Computed values

When triclinic AlGaIn2SiTe4 [P1] is calculated with phonons at Γ and the response to a field (r²SCAN+rVV10), the relative permittivity εr (static, AMSET input) is 12.1 and the effective phonon energy for polar optical scattering is 22 meV. We ran phonons at Γ and the response to a field (r²SCAN) on orthorhombic ScGeSbTe4 [Pnma] (temperature: 900, bands: hse06, carriers: holes, doping: 19) and found that its relative permittivity εr (static, AMSET input) is 61.8 and its effective phonon energy for polar optical scattering is 15 meV. When orthorhombic AlHg2CuTe4 [Pmn21] (temperature: 300, bands: hse06, carriers: electrons, doping: 19) is calculated with phonons at Γ and the response to a field (r²SCAN), the relative permittivity εr (static, AMSET input) is 16.0 and the effective phonon energy for polar optical scattering is 12 meV. We ran phonons at Γ and the response to a field (r²SCAN) on monoclinic Ga2AuCuTe4 [Pc] (temperature: 900, bands: hse06, carriers: holes, doping: 19) and found that its relative permittivity εr (static, AMSET input) is 14.4 and its effective phonon energy for polar optical scattering is 18 meV. When rhombohedral GeSe [R3m] (temperature: 600, bands: hse06, carriers: holes, doping: 19) is calculated with phonons at Γ and the response to a field (r²SCAN+rVV10), the relative permittivity εr (static, AMSET input) is 59.1 and the effective phonon energy for polar optical scattering is 23 meV. When CaAl2Si2-type Mg2BaAs2 (temperature: 300, bands: hse06, carriers: holes, doping: 19) is calculated with phonons at Γ and the response to a field (r²SCAN), the relative permittivity εr (static, AMSET input) is 14.4 and the effective phonon energy for polar optical scattering is 25 meV. When orthorhombic Cu2Ba2O5 [Pna21] is calculated with phonons at Γ and the response to a field (r²SCAN+U), the relative permittivity εr (static, AMSET input) is 11.4 and the effective phonon energy for polar optical scattering is 31 meV. When rhombohedral InSc3Te6 [R3] (temperature: 900, bands: hse06, carriers: holes, doping: 19) is calculated with phonons at Γ and the response to a field (r²SCAN), the relative permittivity εr (static, AMSET input) is 28.2 and the effective phonon energy for polar optical scattering is 22 meV. We ran phonons at Γ and the response to a field (r²SCAN) on chalcopyrite InAgTe2 (temperature: 600, bands: hse06, carriers: holes, doping: 19) and found that its relative permittivity εr (static, AMSET input) is 12.3 and its effective phonon energy for polar optical scattering is 19 meV. When tetragonal InAuZn2Te4 [I-4] (temperature: 600, bands: hse06, carriers: holes, doping: 19) is calculated with phonons at Γ and the response to a field (r²SCAN+rVV10), the relative permittivity εr (static, AMSET input) is 13.4 and the effective phonon energy for polar optical scattering is 19 meV. When rhombohedral InBiSe3 [R3m] is calculated with phonons at Γ and the response to a field (r²SCAN+rVV10), the relative permittivity εr (static, AMSET input) is 38.6 and the effective phonon energy for polar optical scattering is 20 meV. We ran phonons at Γ and the response to a field (r²SCAN+rVV10) on rhombohedral Ba2PI [R-3m] (temperature: 300, bands: hse06, carriers: holes, doping: 19) and found that its relative permittivity εr (static, AMSET input) is 11.8 and its effective phonon energy for polar optical scattering is 23 meV.